| crystal | system | method | remark | result |
|---|---|---|---|---|
| the aqueous equilibrium [CdF2(H2O)4] ⇌ [CdF2(OH)(H2O)]⁻ + 2 H2O + H⁺ | - | DLPNO-CCSD(T)/CBS//B3LYP-D4 plus ωB97M-V/SMD solvation with no outer waters and a literature proton hydration energy | the same calculation in ωB97M-V/SMD missed its lab check; the method's mean absolute error on like measurements is 4.4 log units | pKa value at 25 °C 10.2 |
| reaction [Fe(OH)3(H2O)]⁻(aq) ⇌ [Fe(OH)4]²⁻(aq) + H⁺(aq) | - | r²SCAN-D4/SMD//B3LYP-D4 with 12 explicit outer waters | the same calculation in ωB97M-V/SMD missed its lab check; the method's mean absolute error on like measurements is 2.6 log units | pKa value at 25 °C 11.5 |
| aqueous acid–base equilibrium [Si(OH)4] ⇌ H⁺ + [SiO(OH)3]⁻ | - | LC-ωPBE-D3(BJ)/SMD//B3LYP-D4 with no outer waters and a literature proton hydration energy | the same calculation in ωB97M-V/SMD missed its lab check; the method's mean absolute error on like measurements is 4.1 log units | pKa value at 25 °C 14.9 |
| acid dissociation [Al(SO4)(H2O)5]⁺ ⇌ [Al(SO4)(OH)(H2O)4] + H⁺ in water | ligand, in any protonation state: sulfate | ωB97M-V/SMD//B3LYP-D4 with 12 explicit outer waters plus a DLPNO-CCSD(T) correction found without them | the same calculation in ωB97M-V/SMD missed its lab check; the method's mean absolute error on like measurements is 1.9 log units | pKa value at 25 °C 6.3 |
| aqueous acid–base equilibrium [WO(O2)2(H2O)2] ⇌ H⁺ + [WO(O2)2(OH)(H2O)]⁻ | ligand, in any protonation state: peroxide | ωB97M-V/SMD//B3LYP-D4 with 12 explicit outer waters plus a DLPNO-CCSD(T) correction found without them | the same calculation in ωB97M-V/SMD missed its lab check; the method's mean absolute error on like measurements is 1.9 log units | pKa value at 25 °C 0.2 |
| the aqueous equilibrium [Fe(C4H4O6)(H2O)4]⁺ ⇌ [Fe(C4H3O6)(H2O)3] + H2O + H⁺ | ligand, in any protonation state: L-tartrate | PBE0-D3(BJ)/SMD//B3LYP-D4 with 12 explicit outer waters | the same calculation in ωB97M-V/SMD missed its lab check; the method's mean absolute error on like measurements is 2.2 log units | pKa value at 25 °C 1.6 |
| aqueous acid–base equilibrium [Ge(C2H3O2)(OH)3(H2O)] ⇌ H⁺ + [Ge(C2H3O2)(OH)4]⁻ | ligand, in any protonation state: acetate | ωB97M-V/SMD//B3LYP-D4 with 12 explicit outer waters plus a DLPNO-CCSD(T) correction found without them | the same calculation in ωB97M-V/SMD missed its lab check; the method's mean absolute error on like measurements is 1.9 log units | pKa value at 25 °C 3.3 |
| aqueous-phase deprotonation reaction [Pb(C3H4N2)(H2O)3]²⁺ → [Pb(C3H4N2)(OH)(H2O)2]⁺ + H⁺ | ligand, in any protonation state: imidazole | r²SCAN-D4/SMD//B3LYP-D4 with no outer waters and a literature proton hydration energy | the same calculation in ωB97M-V/SMD missed its lab check; the method's mean absolute error on like measurements is 4.0 log units | pKa value at 25 °C 6.7 |
| the aqueous equilibrium C10H9N2⁺ ⇌ C10H8N2 + H⁺ | ligand, in any protonation state: 2,2′-bipyridine | PBE0-D3(BJ)/SMD//B3LYP-D4 with 12 explicit outer waters | the method's mean absolute error on like measurements is 1.6 log units; a structure keeps a stray imaginary mode | pKa value at 25 °C 3.6 |
| aqueous acid–base equilibrium [NbO(C2O4)(OH)(H2O)2] ⇌ H⁺ + [NbO(C2O4)(OH)2(H2O)]⁻ | ligand, in any protonation state: oxalate | PBE0-D3(BJ)/SMD//B3LYP-D4 with 12 explicit outer waters | the same calculation in ωB97M-V/SMD missed its lab check; the method's mean absolute error on like measurements is 2.2 log units | pKa value at 25 °C -0.6 |
| reaction [PO2(OH)2]⁻(aq) ⇌ [PO3(OH)]²⁻(aq) + H⁺(aq) | - | ωB97M-V/SMD//B3LYP-D4 with no outer waters and a literature proton hydration energy | this method missed its lab check; the method's mean absolute error on like measurements is 4.1 log units | pKa value at 25 °C 11.2; standard Gibbs free energy of reaction at 25 °C 63.8 kJ mol⁻¹ |
| the aqueous equilibrium [Co(C6H4O2)(H2O)4] ⇌ [Co(C6H4O2)(OH)(H2O)]⁻ + 2 H2O + H⁺ | ligand, in any protonation state: catecholate | LC-ωPBE-D3(BJ)/SMD//B3LYP-D4 with no outer waters and a literature proton hydration energy | the same calculation in ωB97M-V/SMD missed its lab check; the method's mean absolute error on like measurements is 4.1 log units | pKa value at 25 °C 9.5 |